Simulation summary

We ran HSE06 hybrid DFT on a Ga–Mg defect pair (Ga_{Si}–Mg_{Si}) in 4H-silicon carbide (4H polytype, charge 0, spin 3/2, on the hexagonal site of Si and the quasi-cubic site of Si, about Cs symmetry, nucleus: Si with 4 C at 1.85 to 1.88 Å, 5.02 Å from the atom with the most spin, mean of 2 alike) (remark: the isotropic part lacks core polarization) and found that its isotropic ²⁹Si hyperfine coupling a is 9.94 MHz and its axial ²⁹Si hyperfine coupling b (A∥ = a + 2b) is -0.28 MHz.